DFT results

With r2SCAN+rVV10, we obtain for La5Au2Bi [I4/mcm] a crystallographic density D_x of 8.70 g/cm3, a decomposition energy ΔE_d (compound minus competing phases) of 33 meV per atom, an E_coh per atom of 4.68 eV/atom and a N(E_F) of 0.94 per eV per atom.

Calculations on LaMn3Ti4O12 [Im-3] with r²SCAN yield a crystallographic density D_x of 5.28 g/cm3, a decomposition energy ΔE_d (compound minus competing phases) of 30 meV per atom, an E_coh per atom of 6.31 eV/atom and a N(E_F) of 0.23 per eV per atom.

Calculations on Sn2OF2 [C2/m] with r2SCAN+rVV10 yield a crystallographic density D_x of 5.37 g/cm3, a decomposition energy ΔE_d (compound minus competing phases) of 15 meV per atom and an E_coh per atom of 4.35 eV/atom. When it is measured, the density is 5.11 g/cm³ (single crystal, measured density).

With r2SCAN+U, we obtain for FeSiO3 [P21/c] a crystallographic density D_x of 3.97 g/cm3 and a decomposition energy ΔE_d (compound minus competing phases) of 0 meV per atom. Experiment gives it a density of 3.9 g/cm³ (clinoferrosilite).

With r²SCAN, we obtain for ZrSn2 [Cmcm] a crystallographic density D_x of 7.85 g/cm3, a decomposition energy ΔE_d (compound minus competing phases) of 19 meV per atom and a N(E_F) of 0.28 per eV per atom.

With r²SCAN, we obtain for ZnIn4As4Te [Cc] a crystallographic density D_x of 5.55 g/cm3, a decomposition energy ΔE_d (compound minus competing phases) of 36 meV per atom and an E_coh per atom of 2.87 eV/atom.

Calculations on Ta2WN5 [C2/m] with r²SCAN yield a crystallographic density D_x of 10.20 g/cm3, a decomposition energy ΔE_d (compound minus competing phases) of 73 meV per atom, an E_coh per atom of 6.93 eV/atom and a N(E_F) of 0.17 per eV per atom.

Calculations on MgNiO2 [P4/mmm] with r2SCAN+U yield a crystallographic density D_x of 5.20 g/cm3 and a decomposition energy ΔE_d (compound minus competing phases) of -5 meV per atom.

With r²SCAN, we obtain for Hf2W3Ru [R-3m] a crystallographic density D_x of 15.82 g/cm3, a decomposition energy ΔE_d (compound minus competing phases) of 164 meV per atom, an E_coh per atom of 7.36 eV/atom and a N(E_F) of 0.66 per eV per atom.

Calculations on MgVO2 [R-3m] with r²SCAN yield a crystallographic density D_x of 4.67 g/cm3, a decomposition energy ΔE_d (compound minus competing phases) of 17 meV per atom and an E_coh per atom of 5.62 eV/atom.

Calculations on LiAs3O8 [P21/c] with r2SCAN+rVV10 yield a crystallographic density D_x of 5.49 g/cm3, a decomposition energy ΔE_d (compound minus competing phases) of 22 meV per atom and an E_coh per atom of 4.25 eV/atom.

With r2SCAN+rVV10, we obtain for Os2TiSn [Fm-3m] a crystallographic density D_x of 14.73 g/cm3, a decomposition energy ΔE_d (compound minus competing phases) of 70 meV per atom and an E_coh per atom of 6.72 eV/atom.

With r²SCAN, we obtain for diiron nitride (Fe2N) [Pnnm] a crystallographic density D_x of 6.95 g/cm3, a decomposition energy ΔE_d (compound minus competing phases) of 109 meV per atom, an E_coh per atom of 4.71 eV/atom and a N(E_F) of 0.54 per eV per atom. In the lab, Fe2N (phase not stated) shows a density of 7.08 g/cm³ (X-ray density).

With r²SCAN, we obtain for Fe4B [P-421c] a crystallographic density D_x of 7.24 g/cm3, a decomposition energy ΔE_d (compound minus competing phases) of 168 meV per atom, an E_coh per atom of 4.95 eV/atom and a N(E_F) of 0.50 per eV per atom. Measurements on Fe4B (amorphous) find a density of 7393 kg/m³ (annealed at 593 K for 7.2 ks).

Calculations on AlSiCN [Pmc21] with r²SCAN yield a crystallographic density D_x of 3.24 g/cm3, a decomposition energy ΔE_d (compound minus competing phases) of 20 meV per atom and an E_coh per atom of 6.11 eV/atom.

Calculations on GeMoO4 [P21212] with r2SCAN+U yield a crystallographic density D_x of 6.26 g/cm3.

Calculations on CaFe3Ni2 [P6/mmm] with r²SCAN yield a crystallographic density D_x of 6.10 g/cm3, a decomposition energy ΔE_d (compound minus competing phases) of 144 meV per atom, an E_coh per atom of 4.17 eV/atom and a N(E_F) of 0.81 per eV per atom.

With r2SCAN+rVV10, we obtain for K2Li6HfTe6 [R-3] a crystallographic density D_x of 4.37 g/cm3 and an E_coh per atom of 3.35 eV/atom.

With r²SCAN, we obtain for KSi18C18H12Br [P312] a crystallographic density D_x of 2.37 g/cm3, a decomposition energy ΔE_d (compound minus competing phases) of 49 meV per atom and an E_coh per atom of 5.31 eV/atom.

Calculations on La7Ni16 [I-42m] with PBEsol yield a crystallographic density D_x of 8.60 g/cm3 and a N(E_F) of 0.58 per eV per atom.

With LDA, we obtain for Si5O(AsO4)6 [R-3] a crystallographic density D_x of 3.56 g/cm3.

With r2SCAN+rVV10, we obtain for Na3Al2H6F3 [P63/m] a crystallographic density D_x of 1.32 g/cm3, a decomposition energy ΔE_d (compound minus competing phases) of 126 meV per atom and an E_coh per atom of 3.21 eV/atom.

Calculations on Mn2SbAs [P-6m2] with r²SCAN yield a crystallographic density D_x of 6.49 g/cm3, a decomposition energy ΔE_d (compound minus competing phases) of 38 meV per atom, an E_coh per atom of 3.27 eV/atom and a N(E_F) of 0.42 per eV per atom.

With r²SCAN, we obtain for TiW2In [P4/nmm] a crystallographic density D_x of 12.23 g/cm3, an E_coh per atom of 5.79 eV/atom and a N(E_F) of 0.479 per eV per atom.

Calculations on Zr2N [I41/amd] with r²SCAN yield a crystallographic density D_x of 6.62 g/cm3, a decomposition energy ΔE_d (compound minus competing phases) of 5 meV per atom, an E_coh per atom of 6.76 eV/atom and a N(E_F) of 0.41 per eV per atom.

Calculations on W2Re3O2N8H5 [Cm] with r2SCAN+rVV10 yield a crystallographic density D_x of 9.78 g/cm3, a decomposition energy ΔE_d (compound minus competing phases) of -24 meV per atom and an E_coh per atom of 5.48 eV/atom.

Calculations on RbKBa5Nb8O26 [Imm2] with r²SCAN yield a crystallographic density D_x of 5.29 g/cm3 and an E_coh per atom of 6.39 eV/atom.

Calculations on Ba7CuBi2 [Cmc21] with r2SCAN+rVV10 yield a crystallographic density D_x of 5.19 g/cm3, an E_coh per atom of 3.05 eV/atom and a N(E_F) of 0.55 per eV per atom.

With r2SCAN+rVV10, we obtain for As6S5 [P1] a crystallographic density D_x of 3.60 g/cm3, a decomposition energy ΔE_d (compound minus competing phases) of 23 meV per atom and an E_coh per atom of 3.19 eV/atom.

With r²SCAN, we obtain for SrSc2Zr2Sb2S [I4/mmm] a crystallographic density D_x of 5.47 g/cm3, a decomposition energy ΔE_d (compound minus competing phases) of 39 meV per atom, an E_coh per atom of 4.87 eV/atom and a N(E_F) of 0.69 per eV per atom.

With r²SCAN, we obtain for CsSc8Te10 [Pmm2] a crystallographic density D_x of 4.96 g/cm3, a decomposition energy ΔE_d (compound minus competing phases) of 10 meV per atom, an E_coh per atom of 4.34 eV/atom and a N(E_F) of 0.31 per eV per atom.

Calculations on Sc2ZrPb3B4 [P-6m2] with r²SCAN yield a crystallographic density D_x of 8.42 g/cm3, a decomposition energy ΔE_d (compound minus competing phases) of 100 meV per atom, an E_coh per atom of 5.30 eV/atom and a N(E_F) of 0.40 per eV per atom.